DFT results

Ti$_{3}$CuO (Cmcm) by r²SCAN => energy of formation -1.25 eV per atom
Ti$_{2}$Ta$_{2}$C$_{2}$Sb (P6$_{3}$/mmc) by r²SCAN => energy of formation -0.72 eV per atom